Calculated properties

| Crystal | Symmetry | System | Functional | Remark | Result |
|---|---|---|---|---|---|
| GaAs | F-43m | Fe on Ga's site at the Ga core of the perfect 60° dislocation, Burgers vector 1/2⟨110⟩, line along ⟨110⟩, glide plane (111), core structure: glide set, with a 5/7 ring and a single period, one defect per 16.0 Å of line | DFT-r2SCAN | - | distance from Fe to its nearest atom (in the bulk, charge -1) 2.42 Å; Löwdin charge of Fe (in the bulk, charge -1) 0.96 e; Hirshfeld moment of Fe (in the bulk, charge -1) 3.33 μB |
| extra Fe atom in amorphous fluorosilicate glass (SiOF) with 7% F | - | charge state +1, averaged over the lowest-energy site in each cell | DFT-r2SCAN | this method missed its lab check; the glass is a bond-switching model | distance from Fe to its nearest atom 1.99 Å |
| an extra Fe atom in amorphous Si3N4 | - | charge -1, mean over cells' lowest sites | DFT-r2SCAN | this method missed its lab check; a learned potential made the glass; the guest binds to a flaw of the glass in some cells | distance from Fe to its nearest atom 2.01 Å |
| Mo (molybdenum) | Im$\bar{3}$m | Fe substituting for Mo at a ⟨100⟩ edge dislocation, ⟨100⟩(011) slip system, dislocation line along ⟨011⟩, one defect every 8.9 Å along the dislocation | DFT-PBEsol | - | distance from Fe to its nearest atom (at the core) 2.42 Å; Löwdin charge of Fe (at the core) 0.31 e; distance of its best site from the core's centre 1.8 Å; excess Voronoi volume of its best site in the clean core -6.2 % |